AlCl3 adsorbed on bare Pt(111) (coverage 0.94 per nm², intact) was studied in vdW-DF2 (remark: the same calculation in r2SCAN+rVV10 missed its lab check), where its adsorption energy referenced to half a gas-phase Al2Cl6 molecule equals -0.69 eV.

AlMe3 adsorbed on α-cristobalite SiO2(101) with 4.9 F per nm² (coverage 0.61 per nm², intact) was studied in ωB97M-V//r²SCAN+rVV10 (remark: not checked against measurements), where its adsorption energy with respect to half a free trimethylaluminium dimer equals -0.04 eV.

Within RPBE-D3//r²SCAN+rVV10, AlMe3 adsorbed on a free monolayer of WSe2 (coverage 0.66 per nm², intact) (remark: not checked against measurements) is found to have an adsorption energy with respect to half a free trimethylaluminium dimer of -0.22 eV.

Within RPBE-D3(0) on r²SCAN+rVV10 geometries, one H2 molecule on free-standing graphene with a divacancy whose 4 rim atoms are replaced by O (remark: r2SCAN+rVV10 missed its lab check on the few such cases measured) is found to have an adsorption energy E_ads in the physisorbed state (negative when bound) of -0.078 eV.

an adatom of nitrogen on the (111)-oriented iridium surface (1.7 N atoms/nm², most stable site) was studied in rev-vdW-DF2 (remark: this method missed its lab check on pure metals), where its adsorption energy of N relative to gas-phase NH3 − 3/2 H2 (negative = exothermic) equals 0.56 eV.

atomic O on the Nb(110) surface (1.6 O atoms/nm², most stable site) was studied in rev-vdW-DF2 (remark: this method missed its lab check on pure metals), where its reaction energy for H2O(g) → O(ads) + H2(g) (negative if exothermic) equals -2.49 eV.

AlMe3 adsorbed on β-Si3N4(0001) with 6.0 Si-H and 6.0 NH per nm² (coverage 0.67 per nm², intact) was studied in r²SCAN+rVV10 (remark: not checked against measurements), where its adsorption energy with respect to half a free trimethylaluminium dimer equals -0.43 eV.

The reaction P2(g) → P2* (adsorption of a growth species) on clean Si(111)-(2×2) with adatoms (1.54 nm² cell) was studied in HSE06-D3(BJ)//r²SCAN+rVV10 (remark: not checked against measurements; a bond of the slab itself opens; includes a rearrangement of the surface), where its adsorption energy E_ad (more negative means stronger binding) equals -3.57 eV.

Within ωB97M-V//r²SCAN+rVV10, AlMe3 adsorbed on bare Ge(100), with buckled dimers (p(2×2)) (coverage 0.78 per nm², intact) (remark: the same calculation in r2SCAN+rVV10 missed its lab check; at best metastable, as a reacted form is lower in r2SCAN+rVV10) is found to have an adsorption energy with respect to half a free trimethylaluminium dimer of -0.27 eV.

an adatom of carbon on the (10-10)-oriented ruthenium surface (1.4 C atoms/nm², most stable site) was studied in RPBE on rescaled rev-vdW-DF2 geometries (remark: the same calculation in rev-vdW-DF2 missed its lab check on pure metals), where its adsorption energy E_ads of C referenced to CH4(g) − 2 H2(g) (negative when exothermic) equals 1.78 eV.

Al(CH3)2Cl/RuO2(110) (clean surface) (coverage 0.85 per nm², intact) was studied in r²SCAN+rVV10 (remark: this method missed its lab check; partly dissociated, with a bond stretched by over 18%; the slab's magnetism is unchecked; the slab's magnetism is probably much exaggerated; at best metastable, as a reacted form is lower in r2SCAN+rVV10), where its E(adsorbate/surface) − E(surface) − ½E([AlMe2Cl]2) equals -2.29 eV.

Within ωB97M-V//r²SCAN+rVV10, the reaction GaCH3(g) → GaCH3* (adsorption of a growth species) on H-covered 2×2 AlN(0001) with adsorbed N adatoms (1.00 nm² cell) (remark: not checked against measurements; includes a rearrangement of the surface; other bonds change too) is found to have an adsorption energy E_ad (more negative means stronger binding) of -1.83 eV.